DFT results

With r2SCAN on HSE06 geometries, we obtain for an interstitial Rh atom in elemental silicon-I (charge +1, spin 1, about Td symmetry) a net spin on all the Rh atoms of 0.69 electrons and a net spin on all the Si atoms of 1.31 electrons.